Computed values

4H-SiC (space group P63mc), B on C's site next to B on C's site, 4H polytype, charge -1, spin 1/2, on the quasi-cubic site of C and the quasi-cubic site of C, about Cs symmetry, nucleus: Si with 3 C at 1.89 to 1.91 Å and 1 B at 1.92 Å, 1.92 Å from the atom with the most spin, mean of 2 alike / PBEsol on HSE06 geometries (remark: the isotropic part lacks core polarization) / isotropic ²⁹Si hyperfine parameter A_iso 10.3 MHz / b(²⁹Si) (A∥ = a + 2b) 0.21 MHz